Calculated properties

F in place of one W atom 5.1 Å below the Si-terminated tetragonal WSi2(112) surface (F relaxes off the site) was studied in r2SCAN+rVV10 on rescaled rev-vdW-DF2 geometries (remark: the same calculation in rev-vdW-DF2 missed its lab check on pure metals), where its substitution energy of F for W (F referenced to gas-phase HF minus ½ H2, W to solid W) equals 3.86 eV.
A surface Si atom (bonded to 4 Ti and 3 Si, and to Zn of the adsorbate; level with the adsorbate-free surface's top heavy atom; one of 2 alike) beside intact adsorbed ZnEt2 on TiSi2(001) (Strukturbericht C54, clean surface) (0.64 nm⁻² coverage) was studied in RPBE ΔSCF on r2SCAN+rVV10 geometries (remark: its lab check passed, but had no case like this; the thin slab distorts; the surface is metastable, as it has a lower form), where its E_B(Si 2p3/2) (E_F = 0, calibrated to one experimental line) equals 99.06 eV and its silicon 2p3/2 core-electron binding energy shift (ΔCEBE) from the same level in the substrate equals -0.01 eV.
Within LAK on r2SCAN geometries, a Ga atom (bonded to 5 O at 1.82 to 2.13 Å) in amorphous Ga2O3 (a-Ga2O3) (defect-free, melt-quenched sample 3) (remark: such values missed their lab check; a learned potential made the glass) is found to have a gallium-71 quadrupolar coupling C_Q of -25.0 MHz.
Within ωB97M-V/SMD//B3LYP-D4 with 12 explicit outer waters and a learned potential's vibrations, the aqueous conversion of [AgCl(H2O)3] (tetrahedral, singlet) to [AgCl(H2O)] (linear, singlet) (reaction balanced with liquid water) (remark: not checked against measurements; unsure by about 10 kJ/mol) is found to have a change in standard Gibbs free energy at 25 °C of 22.0 kJ/mol.
the gas-phase reaction HfI4 + Si(CH3)(OSiH3)3 → Hf(CH3)I3 + SiI(OSiH3)3 (second reactant: a molecular model of a methyl; surface modeled: a low-k organosilicate) was studied in transition-state theory with Eckart tunneling on PBE0-D3(BJ)//ωB97X-D3(BJ) (remark: not checked against measurements; another of the model's groups binds in the highest saddle, which may lie too low), where its common logarithm of the high-pressure limiting rate coefficient in cm³ molecule⁻¹ s⁻¹ at 100 °C equals -35.6, its common logarithm of the high-pressure limiting rate coefficient in cm³ molecule⁻¹ s⁻¹ at 200 °C equals -31.6, its common logarithm of the high-pressure limiting rate coefficient in cm³ molecule⁻¹ s⁻¹ at 300 °C equals -28.9 and its common logarithm of the high-pressure limiting rate coefficient in cm³ molecule⁻¹ s⁻¹ at 400 °C equals -27.0.
the gas-phase ion-pair formation e⁻ + AlCl(OMe) → AlCl⁻ + OCH3⁺ (rearranged) + e⁻ was studied in ωB97M-V//ωB97X-D3(BJ) (remark: not checked against measurements), where its thermochemical reaction threshold ΔE(0 K) equals 9.74 eV.
SrNi4Sn2 (I4/mcm) (r2SCAN structure) was studied in LAK, where its ballistic conductance per unit area across the (001) plane equals 0.609 ×10¹⁵ S/m², its ballistic conductance per unit area across the (100) plane equals 0.403 ×10¹⁵ S/m², its ballistic conductance per unit area across the (110) plane equals 0.399 ×10¹⁵ S/m², its ballistic conductance per unit area across the (101) plane equals 0.563 ×10¹⁵ S/m² and its ballistic conductance per unit area across the (111) plane equals 0.516 ×10¹⁵ S/m².
Within r2SCAN+rVV10, the reaction SiMe2Cl2 → C2H5Cl2Si* + H* (by C-H scission; SiMe2Cl2 = dichlorodimethylsilane) on bare (0001) face of ruthenium (simulation cell cross-section 1.01 nm²) is found to have a C–H separation at the saddle point for the bond that breaks of 1.40 Å, a lower bound for the imaginary normal-mode frequency of the first-order saddle point of 821 cm^-1 and a ZPE correction to the transition-state energy, relative to the separated reactants of -0.15 eV.
An In atom (bonded to 5 O; 2.53 Å from the defect) at an O vacancy holding one H (charge -1; as H on metal; the missing O was bonded to 2 In and 1 Ga; nearest metals In at 1.6 Å, In at 2.0 Å, In at 2.9 Å, In at 3.5 Å and Ga at 3.5 Å) in low-density amorphous InGaZnO4 (5.24 g/cm³) was studied in r²SCAN (remark: not checked against measurements; a learned potential made the glass; metals trap two of the electrons, and in HSE06 such forms are almost never as stable as charge +1; without the cell's charged background, about 0.2 eV higher per unit of positive charge; with the core hole its sign may differ), where its initial-state In 1s core-level shift (CLS) from the mean In binding energy in the defect-free film equals -0.08 eV and its In 1s binding energy shift without final-state effects, relative to the same atom in the absence of the defect equals -0.01 eV.
Within HSE06-D3//r2SCAN+rVV10, AlCl3 on β-Si3N4(0001) with surface coverages of 6.0 NH2/nm² and 6.0 NH/nm² (intact molecule, surface coverage 0.67 nm^-2) (remark: not checked against measurements; counts from the monomer, though the vapour can be largely dimers) is found to have an adsorbate binding energy E_b (more negative = stronger binding) of -2.56 eV.
A Zn atom (neighbours O at 1.84, 1.91 and 2.01 Å; nearest metal Zn at 2.90 Å; 1.96 Å from the defect) at an O vacancy (charge +1; the missing O was bonded to 2 In and 2 Zn; nearest metals Zn at 2.0 Å, In at 2.1 Å, In at 2.3 Å, Zn at 2.4 Å and In at 3.2 Å) in amorphous InGaZnO_x (In/Ga/Zn molar ratio 1/1/2) was studied in r²SCAN (remark: not checked against measurements; a learned potential made the glass; the isotropic part lacks core polarization; this form is never the stable one in HSE06), where its ⁶⁷Zn isotropic hyperfine parameter A_iso equals 23.5 MHz, its smallest-magnitude principal component of the zinc-67 hyperfine interaction equals 16.2 MHz, its intermediate-magnitude principal value of the ⁶⁷Zn hyperfine tensor equals 21.3 MHz and its principal ⁶⁷Zn HFCC (largest in magnitude) equals 33.2 MHz.
the 180° domain wall parallel to (21-30) in BN (wurtzite, P6_3mc) (array of kinks spaced 2.5 cells apart on an IDB*, wall moves as the kinks move, +4% equibiaxial strain in the (0001) plane) was studied in r2SCAN+rVV10 (remark: not checked against measurements), where its DW energy equals 780.4 mJ/m², its energy barrier for domain-wall motion by one step, per unit area equals 609.6 mJ/m², its lattice depinning field of the domain wall moving as a whole, 0 K equals 69 MV/cm and its polarization change across the domain wall equals 403.4 μC/cm2.
Within ωB97M-V with measured sublimation enthalpies, the reaction Mo(PF3)6(g) + 12 NH3(g) → Mo(s) + 6 N2(g) + 6 PH3(g) + 18 HF(g) (remark: this method missed its lab check) is found to have a reaction enthalpy at 298 K of 18.30 eV.
The reaction Ge2H6(g) → GeH3* + GeH3* (dissociative adsorption; GeH3 goes to the Ge atom and GeH3 to the Si atom) at the two atoms of one dimer (bare Si and bare Ge) on otherwise H-terminated Si0.75Ge0.25(001)-(2×1), coherently strained to Si (−1.0% strain) (periodic surface cell, 2.36 nm²) was studied in r2SCAN+rVV10 (remark: one random arrangement of the alloy), where its ZPE shift of the forward reaction barrier, from the adsorbed state equals -0.06 eV, its ZPE correction to the transition state energy, referenced to the separated reactants equals -0.04 eV and its zero-point vibrational contribution to ΔE_ads in the pre-reaction state equals 0.02 eV.
Within RPBE//r2SCAN+rVV10, the etch step HF(g) → F (on 1 Hf) + H (on 1 O) (HF splitting its H-F bond, starting over Hf and O) on bare a-HfO2 slab (1.19 nm^2 surface supercell) (remark: not checked against measurements; one patch of a glass that a learned potential made) is found to have an initial-state adsorption energy E_ads (negative values indicate binding) of -0.04 eV and a ΔE from the separated reactants to the product of -1.76 eV.
Within scalar-relativistic r2SCAN, a single gas-phase pair of neutral Cu and Hg atoms (spin treatment: unrestricted, state: lowest found) is found to have an expectation value of S² at a separation of 0.35 Å of 3.76, an expectation value of S² at a separation of 0.4 Å of 3.75, an expectation value of S² at a separation of 0.45 Å of 0.77, an expectation value of S² at a separation of 0.5 Å of 0.76, an expectation value of S² at a separation of 0.6 Å of 0.76 and an expectation value of S² at a separation of 0.7 Å of 0.76.
Within PBEsol + Boltzmann transport with a constant mean free path, GaNi2 (P6_3/mmc) (r²SCAN geometry) (remark: not checked against measurements; the lattice has imaginary phonons at 295 K in one or more functionals) is found to have a [ρ(B) − ρ(0)]/ρ(0) (orbital, B ⊥ J, mean of three axes, Bλ = 100 T nm) of 0.46 %, a [ρ(B) − ρ(0)]/ρ(0) (orbital, B ⊥ J, mean of three axes, Bλ = 1000 T nm) of 17 %, a longitudinal orbital magnetoresistance Δρ/ρ at Bℓ = 100 T nm, averaged over three axes of 0.17 % and a longitudinal orbital magnetoresistance Δρ/ρ at Bℓ = 1000 T nm, averaged over three axes of 4.8 %.
N on O's site in α-Al2O3 (R-3c) (charge 0, spin 1/2, about C2 symmetry, nucleus: O with 4 Al at 1.85 to 1.97 Å, 2.86 Å from the atom with the most spin, mean of 2 alike) was studied in HSE, where its principal component of A(¹⁷O) with the smallest absolute value equals 0.39 MHz, its ¹⁷O A-tensor eigenvalue of intermediate magnitude equals 0.43 MHz, its ¹⁷O HFC principal value A_ii (greatest in magnitude) equals -2.37 MHz and its core spin-polarisation contribution to A_iso(¹⁷O) equals 0.47 MHz.
Within DFT-LDA, antipolar orthorhombic (Pbca) HfO2 with Co on 3.12% of the cation sites and compensating vacancies on 1.56% of the O sites (stress-free, one quasi-random Hf31CoO63 cell) (remark: not checked against measurements) is found to have a theoretical E_gap (counting any defect levels) of 0.49 eV.
Within r²SCAN, a Zn atom (neighbours O at 1.95, 1.98, 2.00 and 2.08 Å; H at 1.75 Å; nearest metal In at 3.07 Å; 1.75 Å from the defect) at interstitial H (charge 0; as H on metal; nearest metals Zn at 1.7 Å, In at 2.2 Å, In at 2.8 Å, In at 3.0 Å and Ga at 3.2 Å) in amorphous InGaZnO_x (In/Ga/Zn molar ratio 10/1/1) (remark: a learned potential made the glass; the structure isn't a minimum in HSE06; the isotropic part lacks core polarization; this form is never the stable one in HSE06) is found to have a ⁶⁷Zn isotropic hyperfine parameter A_iso of -38.4 MHz, a smallest-magnitude principal component of the zinc-67 hyperfine interaction of -22.6 MHz, an intermediate-magnitude principal value of the ⁶⁷Zn hyperfine tensor of -38.0 MHz and a principal ⁶⁷Zn HFCC (largest in magnitude) of -54.7 MHz.
gaseous SnH3Br (name: bromotrihydridotin) was studied in CCSD(T)//ωB97X-D3(BJ) (remark: not checked against measurements), where its IP_vert equals 10.43 eV, its adiabatic ionisation energy equals 10.06 eV, its adiabatic electron affinity (EA_a) equals 0.67 eV and its vertical detachment energy of the anion equals 2.15 eV.
Within transition-state theory on ωB97M-V//r2SCAN+rVV10, the reaction O-H* + Ru(tmm)(CO)3 → O-Ru(CO)3(tmm·H)* (Ru(tmm)(CO)3 = tricarbonyl(trimethylenemethane)ruthenium) at a full inhibitor layer of (dimethylamino)trimethylsilane (bound by SiMe3(NMe2) + H* → SiC3H9* + C2H7N; 3.4 per nm²), less one molecule per cell, on OH-terminated amorphous TiO2 (4.1 OH nm⁻²) (1.46 nm² supercell, gas pressure 10 Pa) (remark: not checked against measurements; one patch of a glass that a learned potential made; the product can fall back, so it assumes a further step that takes 1 s; with estimated vibrations) is found to have a common logarithm of the net per-site reaction rate in s⁻¹ at 150 °C, competition from other reactions ignored of -5.4, a common logarithm of the net per-site reaction rate in s⁻¹ at 250 °C, competition from other reactions ignored of -5.9 and a common logarithm of the net per-site reaction rate in s⁻¹ at 350 °C, competition from other reactions ignored of -7.1.
Within r2SCAN+rVV10//rev-vdW-DF2, Hf(CH3NCH2)_ads → Hf_ads + CH3NCH2_ads on Hf/N-terminated HfN(100) (remark: this method puts whole depositions too far uphill; the program warned about an electronic state) is found to have a surface reaction energy ΔE, each adsorbate in its own cell of 1.04 eV.
Within r2SCAN+rVV10, single Rh atom on freestanding 1T-SnS2 monolayer with one S vacancy in the top S layer (remark: not checked against measurements; a trap on the path costs more to leave; from below, a trap on the path costs more to leave) is found to have an out-of-plane diffusion barrier across the sheet from the top side, from the landing site of 1.19 eV and an activation energy for passing through the sheet from below, starting from the landing site of 1.03 eV.
Ag_Au at the unstable stacking fault along the 1/6[11-2] slip path on (111) in gold (Fm-3m) was studied in RPBE on r2SCAN geometries (remark: not checked against measurements), where its segregation energy at the site closest to the fault plane (negative = bound) equals 0.013 eV and its minimum segregation energy among sites near the fault, negative if attractive equals -0.001 eV.
single hydrogen atom at an oxygen vacancy site in amorphous In-Ga-Zn oxide, cation ratio In:Ga:Zn = 2:1:2 (Zn–H–Zn bridge in charge state -1, bonds of 1.65 and 1.69 Å, min. H···O separation 2.43 Å) was studied in r²SCAN (remark: a learned potential made the glass; this method's wavenumbers just missed their lab check), where its highest harmonic vibrational frequency of H equals 1618 cm^-1 and its net charge on H by Bader partitioning equals -0.46 e.
Zr-O bond scission in Zr(OH)3-OSi(OH)3 (Zr silicate cluster model) by aqueous HF in the presence of H3O⁺ (1 M pre-complexed etchant, +3 explicit H2O, new metal-ligand bond forms first) was studied in ωB97M-V/SMD//B3LYP-D4 (remark: this method missed its lab check; includes the metal's uptake of water; the metal may hold too few waters; forms with a further bridge, which can be much lower, were left out), where its relative electronic energy of the pre-reactive complex (separated reactants set to zero) equals -173.0 kJ/mol, its TS1 electronic energy relative to the free reactants (Zr-F bond forms) equals -156.3 kJ/mol, its ΔE_elec of Int1 (incoming non-aqua ligand coordinated to the metal, bond not yet cleaved) relative to infinitely separated reactants equals -214.3 kJ/mol, its TS2 electronic energy (2 × H transfer, vs. free reactants) equals -159.1 kJ/mol, its electronic energy, with respect to the isolated reactants, of the second intermediate with the bond unbroken and a new group other than H2O bound to the metal centre equals -176.6 kJ/mol and its electronic energy of the third saddle point (Zr-O breaking) relative to the separated-reactant limit equals -147.7 kJ/mol.
Within vdW-DF2, P(NMe2)3 adsorbed on bare Cu(111) (coverage 1.14 per nm², intact) is found to have a shortest bond length between an P atom of the adsorbate and an Cu atom of the surface of 2.48 Å.
Bis(ethylcyclopentadienyl)ruthenium adsorbed on a full inhibitor layer of (dimethylamino)trimethylsilane (bound by SiMe3(NMe2) + H* → SiC3H9* + C2H7N; 3.4 per nm²) on OH/H-terminated Si(100)-(2×1) (one of each per dimer, all OH on the same side of the dimer row) (1.18 nm² supercell, gas pressure 10 Pa) was studied in transition-state theory on ωB97M-V//r2SCAN+rVV10 (remark: not checked against measurements; crowded by its periodic images; with estimated vibrations), where its log10 of the equilibrium fractional coverage by the intact molecule at 250 °C, ignoring reactions equals -7.8.
Within r2SCAN+rVV10, monoclinic P21/c Hf0.5Zr0.5O2 with 12.5% cation-site Al doping and 3.12% of O sites vacant for charge compensation (film constrained in plane to the (111) net of the polar phase, biaxially strained by -2%, own lowest-energy orientation, alloy modeled by one Hf14Zr14Al4O62 SQS) (remark: the monoclinic phase is strongly distorted) is found to have an effective CN of Al of 4.7, an average bond length l_av of Al of 1.843 Å, an effective CN of Hf of 6.4, an average bond length l_av of Hf of 2.109 Å, an effective CN of Zr of 6.1 and an average bond length l_av of Zr of 2.112 Å.
The N interstitial (N_i) in monoclinic zirconium dioxide (charge 0, spin 1/2, about C1 symmetry, nucleus: O with 1 N at 1.38 Å and 3 Zr at 2.18 to 2.35 Å, 1.38 Å from the atom with the most spin) was studied in r2SCAN on HSE06 geometries (remark: this charge is never the stable one; in a test radical the isotropic part was over 25% off the all-electron value), where its ¹⁷O hyperfine coupling (A_xx + A_yy + A_zz)/3 equals -33.1 MHz and its axial component of the ¹⁷O hyperfine tensor, (A∥ − A_iso)/2 equals -36.6 MHz.
H2* + Cl* → HCl* + H* on Al3Ta (110), Al-terminated surface was studied in rev-vdW-DF2, where its transition-state H–H bond length for the bond being broken equals 1.50 Å, its TS H···Cl distance (bond formation) equals 1.35 Å, its imaginary frequency of the transition state (magnitude, rigid slab) equals 164 cm^-1, its Bader charge on the adsorbate in the transition state (net) equals -0.86 e and its ZPE correction to the forward barrier equals 0.00 eV.